DFT results

Compound; Symmetry; Theory; Remark; Result
thallium monobromide; #88; r2SCAN+rVV10; -; net magnetic moment 0.00 μB per atom
Ti4P7; #6; r²SCAN; -; volume 15.0 Å³ per atom
TaKS3; #36; HSEsol; -; volume 27.1 Å³ per atom
Fe3U3Sb4; #220; GGA-PBE; -; formation energy -0.28 eV per atom
Zn3Se3·8H2O; #44; r2SCAN+rVV10; -; formation energy -0.99 eV per atom
BaLa2MnTe5; I4/mcm; GGA-PBE; -; net magnetic moment 0.00 μB per atom
MnCuF4; #14; r²SCAN; -; theoretical least direct gap 0.75 eV
SmFe4P12; Im-3; r²SCAN; -; "density 5.27 g/cm³; energy above competing phases 17 meV/atom; states at Fermi level 0.37 per eV per atom"
Th2Te5; #137; r2SCAN+rVV10; -; volume 30.7 Å³ per atom
ZnRhEr; #62; GGA-PBE; 4f moments left out; net magnetic moment 0.00 μB per atom
NiMgKF7; #74; r²SCAN; -; net magnetic moment 0.00 μB per atom
Ta3Ru2Si3; Cmcm; GGA-PBE; -; net magnetic moment 0.00 μB per atom
CoSiF6; R-3; r2SCAN+U; the magnetic order is undecided; "largest atomic moment 2.67 μB; magnetisation 0.00 T; lead of parallel spins over the best other order 0.0 meV per magnetic atom"
cesium hexafluorotitanate(IV); #225; r²SCAN; -; electronic permittivity by r2SCAN 2.08
CeIrGa; P-62m; r²SCAN; -; net magnetic moment 0.00 μB per atom
Li2MnAgP2; I-42d; r²SCAN; -; net magnetic moment 0.67 μB per atom